r2SCAN+rVV10 gives wurtzite Al0.75Sc0.25N alloyed with Y at 8.33% of the cation sites ((0001)-oriented film at +3% biaxial strain, single Al32Sc12Y4N48 special quasirandom structure) (remark: the same calculation in HSE06 missed its lab check) a calculated energy gap (counting any defect levels) of 3.08 eV. DFT (PBEsol) predicts that antipolar Pbca-ZrO2 with 12.5% of the host cations replaced by carbon (σ = 0, single SQS configuration, Zr28C4O64) (remark: not checked against measurements) has a calculated energy gap (counting any defect levels) of 3.15 eV. DFT (PBEsol) gives wurtzite AlN alloyed with Y at 16.7% of the cation sites ((0001)-oriented film at 0% biaxial strain, single Al40Y8N48 special quasirandom structure) (remark: the same calculation in HSE06 missed its lab check) a calculated energy gap (counting any defect levels) of 3.26 eV. DFT (PBEsol) gives Ga-doped, O-deficient tetragonal ZrO2 (P42/nmc) with Ga on 6.25% of cation sites and compensating vacancies on 1.56% of O sites (epitaxially strained to the (111) plane of the polar phase at -1% biaxial strain, in its own lowest-energy orientation, single Zr30Ga2O63 SQS) (remark: not checked against measurements) a calculated energy gap (counting any defect levels) of 3.90 eV. HSE06 on r2SCAN+rVV10 geometries gives zinc blende AlN with Ga on 50% of the cation sites (stress-free, one quasi-random Al24Ga24N48 cell) (remark: this method missed its lab check) a calculated energy gap (counting any defect levels) of 4.21 eV. HSE06 on r2SCAN+rVV10 geometries gives wurtzite AlN alloyed with Gd at 33.3% of the cation sites ((0001)-oriented film at +3% biaxial strain, single Al32Gd16N48 special quasirandom structure, lowest unconstrained polarization-switching path found for 48 formula units) (remark: 4f levels left out) a calculated energy gap (at the transition state) of 3.29 eV. hybrid DFT (HSE06) gives tetragonal (P42/nmc) Hf0.5Zr0.5O2 with Y on 6.25% of the cation sites, Ga on 6.25% of the cation sites and compensating vacancies on 3.12% of the O sites (stress-free, one quasi-random Hf14Zr14Y2Ga2O62 cell) (remark: not checked against measurements; the tetragonal cell is distorted, and is tetragonal only on average) a calculated energy gap (counting any defect levels) of 5.69 eV. DFT (r2SCAN) gives polar orthorhombic (Pca21) ZrO2 with Mg on 3.12% of the cation sites and compensating vacancies on 1.56% of the O sites (clamped to the polar phase's (111) plane at +3% biaxial strain, in its own lowest orientation, one quasi-random Zr31MgO63 cell) (remark: not checked against measurements; the best-oriented polar phase is strongly distorted) a calculated energy gap (counting any defect levels) of 4.12 eV. rev-vdW-DF2 with spin-orbit coupling gives bilayer H-MoTe2 with 3R-type AbA BcB stacking (-4% equibiaxial strain, bottom-up stacking notation, uppercase anions) (remark: not checked against measurements) a calculated energy gap of 0.66 eV. HSE06 on r2SCAN+rVV10 geometries gives Hf0.5Zr0.5O2:Ca (Pca2₁, 6.25% cation-site substitution, 3.12% of O sites vacant for charge balance) (zero stress, single Hf15Zr15Ca2O62 SQS, lowest-energy unconstrained switching path found, 32 f.u. reversed) a calculated energy gap (at the transition state) of 5.19 eV. HSE06 on r2SCAN+rVV10 geometries predicts that Hf0.5Zr0.5O2 (Pbcn, No. 60) with Ge substituting on 3.12% of the cation sites plus uncompensated vacancies on 1.56% of the O sublattice (σ = 0, single SQS configuration, Zr16Hf15GeO63) (remark: not checked against measurements) has a calculated energy gap (counting any defect levels) of 3.69 eV. hybrid DFT (HSE06) gives wurtzite Al0.75Sc0.25N doped with Mg on 12.5% of cation sites and charge-compensated by vacancies on 4.17% of the N sites (σ = 0, single SQS configuration, Al30Sc12Mg6N46) (remark: this method missed its lab check) a calculated energy gap (counting any defect levels) of 2.48 eV.